First-principles data

At the SevenNet-l3i5 (machine-learned potential) level, HfZr2TiO8 (Pmm2) shows a ΔEf of -3.22 eV atom⁻¹. According to DFT (PBEsol), GeSi3 (P3m1) (biaxially strained by -1.2% in the (0001) plane) has a unit-cell parameter a of 3.816 angstrom, a length of lattice vector c of 6.404 angstrom, a crystal density of 3.226 g/cm3, a mean nearest-neighbour distance of 2.351 angstrom, a shortest bond length from Si to its first coordination sphere of 2.341 angstrom and a distance from Si to its farthest first-shell neighbor of 2.404 angstrom.